{"formula": "Bi₅SbS₄Te₅", "sg": "#8", "case": "sheet, 2-layer", "xc": "LDA", "VBM depth below vacuum [eV]": 5.73}
{"formula": "MgHg4SeTe4", "sg": "Imm2", "case": "(100) surface, 9.1 Å film", "xc": "AM05", "VBM depth below vacuum [eV]": 5.10}
{"formula": "Mg₂CdZn₂Se₅(100) surface", "sg": "#119", "case": "film thickness 4.1 Å", "xc": "HSE06", "VBM depth below vacuum [eV]": 6.42}
{"formula": "CrPO₅", "case": "substitutional N on the P site (NP) in a sheet, 1 out of 4", "xc": "HSE12s", "VBM depth below vacuum [eV]": 9.17}
{"formula": "TlInSe", "case": "(100) film, film thickness ~11 Å, plane indexed on the ordered lattice, Cs replacing the outermost Tl atoms", "xc": "r2SCAN", "VBM depth below vacuum [eV]": 2.12}
{"formula": "Sr₂Ti₂Bi₂OF₂(100) surface", "sg": "#139", "case": "film thickness 4.1 Å", "xc": "r2SCAN", "VBM depth below vacuum [eV]": 3.37}
{"formula": "In₂AlPAs₂(100) surface", "sg": "#119", "case": "film thickness 6.2 Å", "xc": "SCAN+rVV10", "VBM depth below vacuum [eV]": 5.31}
{"formula": "Sn3GeS4Se4", "case": "neutral S-on-Se antisite (site 3 of 4) in a sheet, 36-atom cell", "xc": "HSE06", "VBM depth below vacuum [eV]": 6.56}